Simulation summary

Formula, Space group, Case, Theory, Onset of empty d states above the conduction band bottom in r2SCAN+U-based G0W0 with spin-orbit interaction [eV]
ZnFeF₄ (zinc iron fluoride), No. 65, start: r²SCAN+U, spin-polarised G0W0@r2SCAN+U (with r2SCAN+U's spin-orbit coupling added), 2.23